Task: estimate the ωB97X-D3(BJ) result for gaseous GeMe3(Me-amd)⁺ (doublet, cation of: (N,N'-dimethylacetamidinato)trimethylgermane).
Answer: largest C–Ge–N bond angle 152 deg and angle N-Ge-N 50 deg